Calculated properties

rhombohedral NbLi3SeTe3 in #160 by GGA-PBEsol (remark: without LO-TO splitting) → top zone-centre optical mode 393 1/cm
Co2CuAl3 in P3m1 by EAM (force field) (remark: without LO-TO splitting) → top zone-centre optical mode 304 1/cm